| compound | space group | system | method | remark | surface energy σ [J/m2] |
|---|---|---|---|---|---|
| (100) Cu2Sb-type manganese aluminum germanide surface | P4/nmm, #129 | 5.8 Å thick | DFT-PBEsol | - | 1.71 |
| (100) monoclinic AgCu₂Al₃ surface | C2, #5 | 9.1 Å thick | EAM (force field) | - | 1.16 |
| (11-20) rhombohedral LiAlPI surface | R3m, #160 | 6.3 Å thick | DFT (LDA) | doubtful: the cells may differ in a second way, such as a distortion that only some of them made, so their differences needn't come from the stated change | -0.13 |
| (010) monoclinic chromous fluoride surface | P2₁/c, #14 | 9.3 Å thick | PBE+U | - | 0.86 |
| (101) tetragonal KAlTe₂ surface | I4/mcm, #140 | 5.3 Å thick | PET-MAD-S 1.6 (machine-learned potential) | - | 0.14 |
| (11-20) rhombohedral Cd₂Zn₃S₃Se₂ surface | R3m, #160 | 8.0 Å thick | revTPSS | doubtful: it includes the strain energy of another functional's geometry | 0.29 |
| (10-10) trigonal HfTiN₂ surface | P-3m1, #164 | 10.7 Å thick | MACE-MPA-0 (machine-learned potential) | - | 1.60 |
| (001) monoclinic KSbO₂ surface | C2/c, #15 | 4.6 Å thick | LAK | doubtful: it includes the strain energy of another functional's geometry | 0.32 |